Computed values

[r2SCAN+rVV10] MFM capacitor at V = 0 (film: Pca21 Hf0.5Zr0.5O2 (001), both electrodes: IrO2 (100) with O termination), 8 cation planes thick, ordered alloy, rutile IrO2 strained to fit the film, abrupt single-domain model, polarization counted from cubic fluorite, with 1/2 O added for each outermost cation at its top interface, polarized toward the top interface, at the interface that the polarization points away from (remark: not checked against measurements; an electrode reconstructed): Hf(film)–O(electrode) contacts per unit interface area = 6.3 per nm², closest Hf(film)···O(electrode) contact = 2.22 Å, mean separation of film Hf and electrode O atoms in contact across the interface = 2.46 Å, Zr(film)–Ir(electrode) contacts per unit interface area = 7.6 per nm², closest Zr(film)···Ir(electrode) contact = 2.97 Å, mean separation of film Zr and electrode Ir atoms in contact across the interface = 3.42 Å